Calculated properties

[r²SCAN] Hf2AgZn16 in R3m: Hf 5d electron count per atom (filled states) = 3.9, normalized first moment of the occupied Hf 5d projected density of states about E_F = -2.13 eV, Ag 4d electron count per atom (filled states) = 9.8, normalized first moment of the occupied Ag 4d projected density of states about E_F = -5.53 eV, Zn 3d electron count per atom (filled states) = 10, normalized first moment of the occupied Zn 3d projected density of states about E_F = -7.99 eV